Computed values

r2SCAN+rVV10 predicts that AgInCl4 (silver indium chloride) [P-42c] has a mean Bader charge on silver atoms of 0.59 e, a mean Bader charge on indium atoms of 1.67 e and a mean Bader charge on chlorine atoms of -0.57 e.

DFT (r2SCAN) gives CoNi$_3$Ge$_2$ [P$\bar{1}$] a ⟨V$_{Bader}$⟩(Co) of 10.6 Å^3, a ⟨V$_{Bader}$⟩(Ni) of 11.4 Å^3 and a ⟨V$_{Bader}$⟩(Ge) of 13.6 Å^3.

DFT (r2SCAN) predicts that Sc$_2$ZrGaO [P4/mmm] has a reflectivity for light of wavelength 450 nm of 55 %, a reflectivity for light of wavelength 550 nm of 53 %, a reflectivity for light of wavelength 633 nm of 55 % and a reflectivity for light of wavelength 650 nm of 55 %.

r2SCAN+rVV10 predicts that C$_{22}$H$_{24}$N$_6$O$_{12}$Zn$_2$ [P$\bar{1}$] has a C 2p electron count per atom (filled states) of 2.6, a barycentre of the filled part of the C 2p band referenced to the valence band edge E$_v$ of -4.70 eV, an O 2p electron count per atom (filled states) of 4.9 and a barycentre of the filled part of the O 2p band referenced to the valence band edge E$_v$ of -3.02 eV.

r2SCAN+rVV10 shifted to the HSE06 gap predicts that Cs$_2$TaBr$_2$Cl$_4$ [I4/mmm] has a calculated optical absorption onset relative to E$_g$ of 0.41 eV, a direct absorption edge (α = 10 μm⁻¹) of 1.59 eV, a linear absorption coefficient (direct transitions, 589 nm) of 0.00 per μm and a maximum theoretical PV efficiency for a 0.5-micrometer-thick absorber (direct absorption only) of 7.5 %.

r2SCAN+rVV10 gives Tl$_2$TiBr$_2$Cl$_4$ [C2/m] an electric field gradient V$_{zz}$ at Tl of 4.16 ×10²¹ V/m², an asymmetry parameter η of the Tl EFG tensor of 0.02, an electric field gradient V$_{zz}$ at Ti of 2.85 ×10²¹ V/m², an asymmetry parameter η of the Ti EFG tensor of 0.00, a size of the Ti NMR quadrupolar coupling C$_Q$ of 17.0 MHz and a highest zero-field quadrupole resonance frequency of the Ti nuclei of 3.65 MHz.

DFT (r2SCAN) gives CeMg2Si2 [P4/mmm] an imaginary part of the dielectric constant due to interband transitions at 0.5 eV of 42, an imaginary part of the dielectric constant due to interband transitions at 0.75 eV of 53, an imaginary part of the dielectric constant due to interband transitions at 1 eV of 39, an imaginary part of the dielectric constant due to interband transitions at 1.25 eV of 23, an imaginary part of the dielectric constant due to interband transitions at 1.5 eV of 23 and an imaginary part of the dielectric constant due to interband transitions at 2 eV of 18.

DFT (r2SCAN) predicts that La$_2$Pd$_9$Al [Cmmm] has a volume per atom of 18.3 Å^3/atom.

DFT (r2SCAN) predicts that ScNbPd$_{14}$ [P4/mmm] has a worst-axis ρ$_{0λ}$ of 14.6 ×10⁻¹⁶ Ω m².

DFT (r2SCAN) predicts that CaCoGa$_3$ [I4mm] has a volume per atom of 18.0 Å^3/atom.

DFT (r2SCAN) gives WCoP$_8$ [P$\bar{3}$1c] a volume per atom of 14.5 Å^3/atom.

DFT (r2SCAN) predicts that La$_3$PdPt$_3$ [Imm2] has an electric field gradient V$_{zz}$ at Pd of 12.0 ×10²¹ V/m², an asymmetry parameter η of the Pd EFG tensor of 0.52, a size of the Pd NMR quadrupolar coupling C$_Q$ of 192 MHz and a highest zero-field quadrupole resonance frequency of the Pd nuclei of 54.9 MHz.

DFT (r2SCAN) gives Sr$_2$Pt$_4$Ga$_3$Sn [P$\bar{4}$m2] a N(E$_F$) of 0.45 per eV per atom.

DFT (r2SCAN) predicts that La$_3$Ag$_2$Sn$_4$ [C2/m] has a Sn 5s electron count per atom (filled states) of 1.4, a centre of gravity of the occupied Sn 5s states with respect to the Fermi energy of -7.66 eV, a Sn 5p electron count per atom (filled states) of 3.0 and a centre of gravity of the occupied Sn 5p states with respect to the Fermi energy of -2.38 eV.

DFT (r2SCAN) gives TiRhIn [P4/mmm] a Ti 3d electron count per atom (filled states) of 2.8, a centre of gravity of the occupied Ti 3d states with respect to the Fermi energy of -2.12 eV, a Rh 4d electron count per atom (filled states) of 8.4, a centre of gravity of the occupied Rh 4d states with respect to the Fermi energy of -3.17 eV, an In 5s electron count per atom (filled states) of 1.0 and a centre of gravity of the occupied In 5s states with respect to the Fermi energy of -6.60 eV.

DFT (r2SCAN) predicts that YScPdGa [Amm2] has a volume per atom of 21.1 Å^3/atom.

r2SCAN+U shifted to the HSE06 gap gives Ce$_2$Ta$_2$O$_7$Cl$_2$ [C2/m] a calculated optical absorption onset relative to E$_g$ of 0.04 eV, a direct absorption edge (α = 10 μm⁻¹) of 5.84 eV, a linear absorption coefficient (direct transitions, 589 nm) of 0.00 per μm and a maximum theoretical PV efficiency for a 0.5-micrometer-thick absorber (direct absorption only) of 9.1 %.

DFT (r2SCAN) gives Y$_6$FeAl$_2$ [P$\bar{6}$2m] an unscreened free-carrier plasma energy ħω_p of 2.40 eV, a smallest principal value of unscreened ħω_p of 1.59 eV, a position of the lowest plasmon resonance of 13.01 eV, a −Re(ε)/Im(ε) at a wavelength of 633 nm of 0.12, an absorptance averaged over the solar spectrum in the opaque limit of 47 % and a luminous transmittance T$_{lum}$ for a 10 nm thin film of 38 %.

r2SCAN+rVV10 gives C$_2$H$_8$CuMoN$_2$O$_4$ [P2$_1$/c] a N 2p electron count per atom (filled states) of 4.1, a barycentre of the filled part of the N 2p band referenced to the valence band edge E$_v$ of -5.81 eV, a H 1s electron count per atom (filled states) of 0.6, a barycentre of the filled part of the H 1s band referenced to the valence band edge E$_v$ of -6.24 eV, a Cu 3d electron count per atom (filled states) of 9.2 and a barycentre of the filled part of the Cu 3d band referenced to the valence band edge E$_v$ of -1.94 eV.

r2SCAN+rVV10 gives Ba2LaPaAs4 [P2/m] an electron effective mass at 3° from [101] of 0.31 m0, a m$_e$*[010] of 0.33 m0 and an electron effective mass at 5° from [10$\bar{1}$] of 1.1 m0.

r2SCAN shifted to the HSE06 gap gives Sr$_2$BiScO$_6$ [P2$_1$/c] a long-wavelength refractive index of 2.02, a high-frequency dielectric constant of 4.08, a n(589 nm) of 2.08, a Δn(λ → ∞) of 0.011, a double refraction for 589 nm light of 0.012 and an Abbe's number of 24.

r2SCAN+rVV10 predicts that CsKPtSe$_2$ [Imm2] has a calculated minimum direct band gap of 1.87 eV and a calculated E$_{gap}$ with SO coupling of 1.21 eV.

r2SCAN+U gives Na$_3$CrCl$_6$ [P$\bar{3}$1c] an average electron effective mass of 8.50 m0.

hybrid DFT (HSE06) gives Sr$_7$LaFe$_8$O$_{24}$ [Pm$\bar{3}$m] a calculated band gap in one spin channel of 2.03 eV.

r2SCAN+rVV10 predicts that AlGeSe$_3$ [P$\bar{3}$1m] has an E above hull of 12 meV atom⁻¹, a cohesive energy (E$_{coh}$) of 3.81 eV per atom and a mass density of 4.76 g/cm3.

DFT (r2SCAN) gives Y$_2$PdPt$_3$In$_2$ [P3m1] a Fermi-level DOS projected onto Y 4d orbitals (per eV per Y atom) of 0.65, a Fermi-level DOS projected onto Pd 4d orbitals (per eV per Pd atom) of 0.19, a Fermi-level DOS projected onto Pt 5d orbitals (per eV per Pt atom) of 0.22, a Fermi-level DOS projected onto In 5s orbitals (per eV per In atom) of 0.047 and a Fermi-level DOS projected onto In 5p orbitals (per eV per In atom) of 0.83.

r2SCAN+U predicts that cubic Laves phase EuAl$_2$ has a ⟨μ$_{spin}$(Eu)⟩ including induced moments of 7.24 μ_B.

DFT (r2SCAN) predicts that LaAuSi [Immm] has a reflectivity for light of wavelength 450 nm of 40 %, a reflectivity for light of wavelength 550 nm of 45 %, a reflectivity for light of wavelength 633 nm of 44 % and a reflectivity for light of wavelength 650 nm of 45 %.

r2SCAN+rVV10 predicts that Rb$_2$LiCrS$_4$ [Fddd] has a magnetization of 0.055 T and a spin polarization at the Fermi level of 100 %.

DFT (r2SCAN) gives cubic double perovskite Sr$_2$ScTaO$_6$ a bulk modulus B of 169 GPa.

r2SCAN+rVV10 predicts that NaGeVS$_3$ [P2$_1$/m] has a minimum germanium–sulfur bond distance d$_{min}$ of 2.34 Å, a minimum vanadium–sulfur bond distance d$_{min}$ of 2.34 Å and a minimum sodium–sulfur bond distance d$_{min}$ of 2.75 Å.

r2SCAN shifted to the HSE06 gap gives BaTiS$_3$ [Cc] a calculated optical absorption onset relative to E$_g$ of 0.37 eV, a direct absorption edge (α = 10 μm⁻¹) of 1.87 eV, a linear absorption coefficient (direct transitions, 589 nm) of 20 per μm and a maximum theoretical PV efficiency for a 0.5-micrometer-thick absorber (direct absorption only) of 23.1 %.